| crystal | case | theory | remark | result |
|---|---|---|---|---|
| regular O atom near the interface of SiO2 on the polar faces of 4H-SiC | 0.9 Å into the amorphous SiO2 from interface 1, the Si face, (0001), of 4H-SiC against SiO2, total charge +1, reaction: H in a bond of the channel → H on the interface's O | HSE06 | one path at one site in one model; the reactants have a lower arrangement; not checked against measurements | E_TS − E_IS 0.44 eV; energy of the final state relative to the initial state -0.73 eV |
| a Si dangling bond (backed by two O and one Si) near the interface of SiO2 on Si(111) | 1.4 Å into the amorphous SiO2 from interface 1, total charge 0, reaction: Si• + HCl → Si-Cl + H | HSE06 | one path at one site in one model; the released atom ends up bonded, not free; an end point may not be fully relaxed; more than one step, with one saddle converged; the path dips below its start; not checked against measurements | E_TS − E_IS 0.24 eV |